Simulation summary

Within HSE06, Fe4Co5 (space group I4/mmm) (on the lattice of Fe4Pd5) (remark: doubtful: it relaxed to a cell whose proportions differ from the given one's by over 8%) is found to have a net magnetic moment μ of 2.5 μB/atom.
Within HSE06, monoclinic HfTaTi<sub>2</sub>N<sub>2</sub> (space group #6) is found to have an average volume per atom of 13 Å^3/atom.
Within WC, tetragonal Cs<sub>2</sub>HgGeSe<sub>4</sub> (space group #121) is found to have a hole effective mass (harmonic mean over directions) of 0.608 mₑ.
CsLiWO4 (space group I-4) was studied in LDA (remark: doubtful: it includes the strain energy of another functional's geometry), where its formation energy per atom equals -2.5 eV/atom.
Within r²SCAN+SOC, NiF3 (space group Pm-3m) (on the lattice of TiF3) is found to have a computed energy band gap of 0.0 eV.
Ti4LiCu (space group Cmmm) (on the lattice of Zr4LiCu) was studied in HSE06, where its frequency of the lowest Γ-point optical mode (negative values denote imaginary frequencies) equals 41.87 cm^-1.
tetragonal Ag<sub>2</sub>CdI<sub>4</sub> (silver cadmium iodide) (space group #121) (+1.2% (100) biaxial strain) was studied in OFR2, where its average volume per atom equals 36 Å^3/atom.
Mn2CoSn (space group F-43m) (+1% biaxial strain in the (111) plane) was studied in SCAN, where its computed energy band gap equals 0.0 eV.